DFT results

gamma-iron oxyhydroxide [Cmc2$_1$] by r²SCAN+U -> density 3.95 g/cm³, energy above competing phases 26 meV/atom; vs experimental value: density = 3.96 g/cm³ (lepidocrocite, γ, calculated from X-ray cell)
Gd$_2$ReB$_6$ [Pmma] by PBE -> density 9.46 g/cm³, cohesive energy 6.40 eV/atom, states at Fermi level 0.31 per eV per atom
CsRb$_2$Au$_7$ [Amm2] by r²SCAN -> density 9.99 g/cm³, energy above competing phases -1 meV/atom, cohesive energy 2.93 eV/atom, states at Fermi level 0.224 per eV per atom
MoNiAs$_2$ [P2$_1$/m] by PBE -> density 8.16 g/cm³, energy above competing phases 28 meV/atom, cohesive energy 4.50 eV/atom, states at Fermi level 0.60 per eV per atom
SiPN$_3$ [Cc] by LDA -> density 3.03 g/cm³
LuNa$_3$Sb$_2$ [P$\bar{3}$m1] by r²SCAN -> density 5.24 g/cm³, cohesive energy 2.79 eV/atom
ZnBe$_2$N$_2$ [P6$_3$mc] by PBEsol -> density 4.55 g/cm³
magnesium indium sulfide [Fd$\bar{3}$m] by r²SCAN -> density 4.03 g/cm³, energy above competing phases -19 meV/atom, cohesive energy 3.66 eV/atom; vs experimental value: density = 4.132 g/cm³ (spinel, X-ray density)
tantalum dioxychloride [Cmmm] by r²SCAN+rVV10 -> density 5.21 g/cm³, energy above competing phases 31 meV/atom, cohesive energy 6.50 eV/atom
RbPdCl3 [Pm-3m] by r²SCAN+rVV10 -> density 4.13 g/cm³, energy above competing phases -28 meV/atom, cohesive energy 3.25 eV/atom
rhodium(III) oxide [Cmc2$_1$], spin-unpolarized by r²SCAN -> density 7.30 g/cm³, cohesive energy 4.59 eV/atom; vs experimental value: Rh2O3 (phase not stated): density = 8.2 g/cm³ (hexagonal)
ScNbO$_3$ [Imm2] by r²SCAN -> density 5.22 g/cm³, cohesive energy 6.97 eV/atom